Simulation summary

1. Y2PtZn [P4/mmm, no. 123]: WC theoretical band gap 0.00 eV
2. Cu2ZnY2Se5 [Cm, no. 8]: HSE06 theoretical band gap 2.09 eV
3. NaCl-type BaO, (001) biaxial strain, ε = -0.5%: DD-r²SCANH theoretical band gap 4.13 eV [experimental value: unstrained BaO (Fm-3m): band gap 3.9 eV]
4. Cd2HgTe3 [Cmc21, no. 36]: HSE06 theoretical band gap 1.01 eV
5. hexagonal MnCoGe [P63/mmc], +3% uniaxial strain along [11-20]: HSE03 theoretical band gap 0.00 eV
6. Rh6Al2B [Fm-3m, no. 225]: LDA (VWN) theoretical band gap 0.00 eV
7. Rb2K2SeS [Pmn21, no. 31], (010) biaxial strain, ε = -0.5%: CAM-B3LYP theoretical band gap 5.71 eV
8. HfTi2SiC4 [P3m1, no. 156], (0001) biaxial strain, ε = +1.6%: PBEsol+DMFT theoretical band gap 0.91 eV
9. SnGeSi4 [P3m1, no. 156], -1.6% uniaxial deformation along [0001]: HSE06 (remark: doubtful) theoretical band gap 0.25 eV
10. RhCu3 [Pmmm, no. 47]: HSE06 theoretical band gap 0.00 eV
11. LiBaSF [P4/nmm, no. 129]: HSE06 theoretical band gap 4.65 eV
12. LiYPdPb [F-43m], on the lattice of LiYPdSn: HSE06 theoretical band gap 0.43 eV
13. LiAlS2 [I-42d]: DD-PBE0 theoretical band gap 5.29 eV
14. wurtzite ZnSe [P63mc]: r²SCAN+D4 theoretical band gap 1.97 eV [experimental value: band gap 2.8 eV (wurtzite, 300 K, direct)]
15. Mg3BeS2Se2 [R3m, no. 160]: HSEsol theoretical band gap 3.46 eV
16. ZrCdZn2 [F-43m, no. 216]: vdW-DF3-opt1 theoretical band gap 0.00 eV